Formula, Space group, Case, Theory, Remark, Defect formation energy [eV]
PbGe7, P3m1, "neutral Pb vacancy, 32-atom cell, Ge-rich", GGA-PBE, -, 1.42
CuAu-ordered InGaSb2, -, "neutral V_Ga center, 32-site supercell, all Δμ = 0 relative to the elemental phases", SevenNet-0 (machine-learned potential), -, 1.09
monoclinic NbWGeSi3, Pm, "neutral V_W center (next to 4 Ge and 6 Si), 24-site supercell, all Δμ = 0 relative to the elemental phases", r²SCAN+SOC, doubtful: it includes the strain energy of another functional's geometry, 3.67
orthorhombic HfZrO4, Cmmm, "neutral O_i center, 24-site supercell, all Δμ = 0 relative to the elemental phases", GGA-PBE, doubtful: it includes the strain energy of another functional's geometry, 1.51
rhombohedral SnSb2S2Te2, R3m, "neutral Sb_Te center (3-fold site), 28-site supercell, all Δμ = 0 relative to the elemental phases", rev-vdW-DF2, doubtful, 0.09
ZrAl3, C2/m, "neutral B interstitial, 32-atom cell, Al-rich", LAK, doubtful: it includes the strain energy of another functional's geometry, 1.53
monoclinic MgZn5O6, Cm, "neutral V_O center (site 6 of 6), 36-site supercell, all Δμ = 0 relative to the elemental phases", r²SCAN, -, 4.62
triclinic GeSi7, P1, "neutral V_Si center (site 3 of 7), in the germanium-rich limit, using a cell of 32 atoms", PET-OMAD-S (machine-learned potential), -, 2.93
tetragonal Ni, I4/mmm, "neutral B_i center, 27-atom supercell at +1.5% equibiaxial strain parallel to (001), pure elements as reservoirs", GGA-PBE, -, 0.15
tetragonal AlGaP2, P-4m2, "neutral V_Ga center, 32-site supercell, all Δμ = 0 relative to the elemental phases", GGA-PBE, -, 4.56
ZnGeCl6, -, "neutral Ge_Zn center in a sheet, 32-site supercell, all Δμ = 0 relative to the elemental phases", WC, -, 1.20
monoclinic HfZrNb2O8, Pm, "neutral V_O center (next to 3 Nb and 1 Zr), 24-site supercell, all Δμ = 0 relative to the elemental phases", SevenNet-0 (machine-learned potential), -, 4.37
Na2H, P-3m1, "neutral Na vacancy, 27-atom cell, H-rich", r²SCAN, -, 0.07
auricupride (Cu3Au), -, "neutral H_i center, in the copper-rich limit, using a cell of 32 atoms", SCAN, doubtful: it includes the strain energy of another functional's geometry, 0.33
rhombohedral InGaN2, R3m, "neutral V_N center (next to 3 Ga and 1 In), 28-site supercell, all Δμ = 0 relative to the elemental phases", PW91, doubtful: it includes the strain energy of another functional's geometry, 2.37
α-MoCl3, -, "neutral V_Mo center, in the chlorine-rich limit, using a cell of 32 atoms", PET-OMat-S (machine-learned potential), doubtful: it includes the strain energy of another functional's geometry, -2.85